DFT results

| Formula | Space group | System | Theory | Work function [eV] |
|---|---|---|---|---|
| InBaP(100) surface | Pnma, no. 62 | film 7.6 angstroms in thickness | optB88-vdW | 3.01 |